| Formula | Symmetry | Case | Theory | ¹⁷O A$_{iso}$ [MHz] | Anisotropic ¹⁷O hyperfine coupling constant b (A∥ = a + 2b) [MHz] | ¹⁷O quadrupole coupling constant [MHz] | net unpaired spin inside the atomic Voronoi polyhedron [electrons] |
|---|---|---|---|---|---|---|---|
| α-quartz silica | P3$_{2}$21, trigonal | F–N defect pair (F$_\text{i}$–N$_\text{O}$), charge -1, spin 1/2, about C1 symmetry, nucleus: O with 2 Si at 1.60 to 1.63 Å, 2.74 Å from the atom with the most spin | DD-PBE0 on HSE06 geometries | -0.17 | -1.36 | -5.37 | 0.006 |